Computed values

Formula	System	Theory	Remark	Result
the gas-phase dissociative ionization e⁻ + FeI2(CO)3 → FeI2(CO)2⁺ (rearranged) + CO + 2 e⁻	-	r2SCAN-D4//ωB97X-D3(BJ)	not checked against measurements; a ground state's spin is unsure	thermochemical threshold at 0 K 9.49 eV
reaction HCl* → Cl* + H* on Si-terminated tetragonal MoSi2(112) precovered with 4.8 Cl per nm²	supercell area of 1.24 nm²	optB88-vdW//rev-vdW-DF2	not checked against measurements; the surface itself rearranges; the layer rearranges into a higher form than its reference, and a lower one may exist	reaction energy E$_{rxn}$, non-interacting separate adsorbates -0.92 eV
GaN	Br substituting for N (BrN), q = +2, defect density 1×10²⁰ cm⁻³, without phonon-carrier scattering, orientational average	PBEsol (partly with r2SCAN force constants) + T-matrix and Boltzmann transport	the same calculation in r2SCAN missed its lab check on dopants that give free carriers; the defect's scattering is probably a little low	κ$_{lat}$ at 300 K with boundary scattering (L = 20 nm) 14.2 W m⁻¹ K⁻¹; κ$_{lat}$ at 300 K with boundary scattering (L = 100 nm) 27.9 W m⁻¹ K⁻¹; κ$_{lat}$ at 300 K with boundary scattering (L = 1000 nm) 49.1 W m⁻¹ K⁻¹
corundum (Al$_2$O$_3$)	Fe interstitial (Fe$_{i}$), charge -1, spin 1/2, about C1 symmetry, nucleus: Al with 4 O at 1.79 to 2.04 Å and 1 Fe at 2.16 Å, 2.16 Å from the atom with the most spin	r2SCAN on HSE06 geometries	this charge is never the stable one	²⁷Al quadrupolar coupling constant -15.0 MHz; spin density integrated over the atom's Voronoi cell -0.066 electrons
Cl atom elimination from AsCl$_3$ upon gas-phase electron capture to leave the AsCl$_2$⁻ anion	-	r2SCAN-D4//ωB97X-D3(BJ)	not checked against measurements; a ground state's spin is unsure	thermochemical threshold at 0 K 1.56 eV
oxygen vacancy near the a-Al$_2$O$_3$/a-In$_3$GaZn$_2$O$_8$ interface	0.6 Å into the amorphous In3GaZn2O8 from interface 2, total charge +2, reaction: H in the O vacancy + H on a nearby anion → the vacancy + H2	HSE06	one path at one site in one model; the reactants have a lower arrangement; not checked against measurements	energy barrier from the initial state to the transition state 1.16 eV
free-standing TiO$_2$(110) thin film (rutile, P42/mnm, 4 cation layers)	(2×1) cell, 4 HF(ads)/38 Å² on each side	r2SCAN on r2SCAN+rVV10 geometries	not checked against measurements; these methods wrongly put other TiO2 phases below rutile	E$_{rel}$ (refs. bulk P42/mnm rutile and free HF, 0 K) -294.8 meV per cation
bare β-Si3N4(0001)	etch step SF4(g) → 3 F (each on 1 Si) + SF (on 1 N), with the surface's Si-N parted (SF4 breaking its S-F bond), 1.50 nm² cell	RPBE//r2SCAN+rVV10	not checked against measurements; the surface is metastable, as it has a lower form	reaction energy ΔE$_r$ (product relative to isolated reactants) -6.70 eV
(2×1)-reconstructed Si$_{0.5}$Ge$_{0.5}$(100) surface with each dimer atom terminated by one chlorine atom	etch step (*Ge)(*Si)GeCl2 + HCl(g) → (*Si)GeCl3 + *GeH (HCl breaking the Ge-Ge back bond; once the site has reacted with 1 HCl), at the Ge that starts bonded to Cl at 2.17, Cl at 2.18, Si at 2.41 and Ge at 2.45 Å, whose 2.45 Å bond breaks, 1.22 nm² cell	r2SCAN+rVV10	includes the strain of a crowded layer; one random arrangement of the alloy	Ge-Cl distance at the transition state (a bond that the reaction forms) 2.48 Å; Ge-H distance at the transition state (a bond that the reaction forms) 1.87 Å; chlorine–hydrogen separation in the transition state for the bond that breaks 1.47 Å; TS bond distance of the Ge–Ge bond cleaved in the reaction 3.20 Å; lower bound on the magnitude of the TS imaginary frequency 549 cm-1
the gas-phase reaction [Zr(OH)4]2 → 2 Zr(OH)4	-	a collision-limit estimate on ωB97M(2)//PBE0-D3(BJ)	not checked against measurements	upper-bound log10 k(p→∞) at 200 °C, with k in s⁻¹ 6.3; upper-bound log10 k(p→∞) at 300 °C, with k in s⁻¹ 9.0; upper-bound log10 k(p→∞) at 400 °C, with k in s⁻¹ 10.9
substitutional Si at a site 4.6 Å below the Mo(100) surface	-	rev-vdW-DF2	this method missed its lab check on pure metals	reaction energy ΔE for host + Si(s) → Si-substituted host + Mo(s) -0.06 eV
Se-doped β-Ga$_2$O$_3$ (C2/m, 2.78% of O sites substituted, 1.6×10²¹ cm⁻³)	periodic array of neutral dopants, site beside 3 Ga (1 of them tetrahedral), at the undoped r2SCAN lattice	r2SCAN	not checked against measurements	mean linear strain ε$_{lin}$ if the fixed-cell constraint were released 0.804 %; lattice strain along a if the cell were freed 0.359 %; lattice strain along b if the cell were freed 0.753 %; lattice strain normal to a and b if the cell were freed 1.301 %; linear lattice strain per unit dopant concentration 5.07 Å³; computed band gap change due to dopant-induced lattice strain alone -0.194 eV